Simulation summary

## a-InGaZnO4 (cooling rate 270 K/ps), Ga atom (neighbours O at 1.86, 1.89, 1.89 and 1.92 Å; H at 1.80 Å; nearest metal Zn at 2.97 Å; 1.8 Å from the defect) at interstitial H (charge -1; as H on metal; nearest metals Ga at 1.8 Å, Zn at 1.8 Å, Zn at 2.0 Å, Ga at 2.7 Å and In at 3.5 Å)
r2SCAN results
remark: such values missed their lab check; a learned potential made the glass; usually not the lowest form at this charge
quadrupole coupling C_Q of ⁷¹Ga: 7.8 MHz
field-gradient asymmetry η: 0.49